DFT results

4H-SiC, Nb-for-Si substitution (Nb_Si), 4H, Si(k) site, q = +1
functional: HSE06 hybrid DFT
remark: from a small supercell, whose images affect the defect strongly
d(Nb–C) for the 3 closest C atoms: 2.00 Å
harmonic niobium–carbon stretch constant for the 3 closest carbon atoms: 15.8 eV/Å²
Nb–C distance (4th nearest C atom): 2.03 Å
k_stretch(Nb–C) for the 4th nearest C: 14.0 eV/Å²